Computed values

## HfFeZn₄ (F4̄3m, cubic)
PBEsol+DMFT results
largest local d moment surviving at long times in the paramagnet: 0.114 μB
largest instantaneous d-shell magnetic moment: 1.812 μB

## Ti₂NbTe₄ (C2/m, monoclinic), +2.25% biaxial strain in the (001) plane, other dimensions held
PBEsol+DMFT results
largest local d moment surviving at long times in the paramagnet: 0.776 μB
largest instantaneous d-shell magnetic moment: 1.901 μB
mass enhancement m*/m: 1.731

## BaMo₂O₄ (I4₁/amd, tetragonal)
PBEsol+DMFT results
largest local d moment surviving at long times in the paramagnet: 2.695 μB
largest instantaneous d-shell magnetic moment: 2.883 μB

## Cd₄Cu₂S₅O (C2/m, monoclinic)
PBEsol+DMFT results
largest local d moment surviving at long times in the paramagnet: 0.023 μB
largest instantaneous d-shell magnetic moment: 0.548 μB
mass enhancement m*/m: 1.034

## HfCoGa₅ (P4/mmm, tetragonal)
PBEsol+DMFT results
largest local d moment surviving at long times in the paramagnet: 0.084 μB
largest instantaneous d-shell magnetic moment: 1.336 μB
mass enhancement m*/m: 1.094

## CrCoPt₆ (P4mm, tetragonal), +2% biaxial strain in the (001) plane
PBEsol+DMFT results
largest local d moment surviving at long times in the paramagnet: 3.452 μB
largest instantaneous d-shell magnetic moment: 3.716 μB

## NbReS₄ (R3m, rhombohedral)
PBEsol+DMFT results
largest local d moment surviving at long times in the paramagnet: 0.197 μB
largest instantaneous d-shell magnetic moment: 1.692 μB
mass enhancement m*/m: 1.069

## CaTi2O4 (Cmcm), +4.5% shear strain between [100] and [001]
PBEsol+DMFT results
largest local d moment surviving at long times in the paramagnet: 0.223 μB
largest instantaneous d-shell magnetic moment: 1.335 μB
mass enhancement m*/m: 1.447